DFT results

Calculations on the 48 Ga atoms in non-crystalline Ga-Zn oxide of metal composition Ga:Zn = 2:1 (defect-free, quenched sample 3) with DFT-r2SCAN (remark: not checked against measurements; a learned potential made the glass) yield a mean initial-state Ga 1s BE shift of the 37 atoms with 4 O nearest neighbors (vs. the overall Ga mean) of 0.04 eV and a mean initial-state Ga 1s BE shift of the 11 atoms with 5 O nearest neighbors (vs. the overall Ga mean) of -0.13 eV.

With DFT-r2SCAN, we obtain for the 6 Ga atoms in a-InGaZnO (In:Ga:Zn = 5:1:6) (defect-free, quenched sample 5) (remark: not checked against measurements; a learned potential made the glass) a mean initial-state Ga 1s BE shift of the 5 atoms with 4 O nearest neighbors (vs. the overall Ga mean) of 0.07 eV.